| Formula | System | Method | Remark | Result |
|---|---|---|---|---|
| SiH2(NHtBu)2 adsorbed on Ru(0001), with a full layer of H in fcc hollows | adsorbed without dissociation, 0.63/nm² | r2SCAN+rVV10 | at best metastable, as a reacted form is lower in r2SCAN+rVV10 | shortest bond from adsorbate Si to surface Ru 2.45 Å; shortest bond from adsorbate H to surface Ru 1.65 Å; largest change in Si-H bond length on adsorption 0.229 Å; largest change in C-N bond length on adsorption 0.012 Å |
| SiF adsorbed on Ru/Si-terminated CsCl-type RuSi(110) | - | rev-vdW-DF2 | - | shortest bond from adsorbate Si to surface Ru 2.29 Å; shortest bond from adsorbate Si to surface Si 2.80 Å; F-Si bond length within the adsorbate 1.60 Å |